DFT results

SiO2 on Si0.5Ge0.5(001) pseudomorphic to Si, Si dangling bond (backed by two Si and one Ge, a centre of the Pb family) near the interface, 0.9 Å into the Si0.5Ge0.5 from interface 1, total charge 0, reaction: Si• + NH3 → Si-NH2 + H by DFT-HSE06 (remark: one path at one site in one model; the bonds that change differ from those named; the released atom ends up bonded, not free; may include a change elsewhere in the stack; the products have a lower arrangement; not checked against measurements) -> reverse barrier 0.61 eV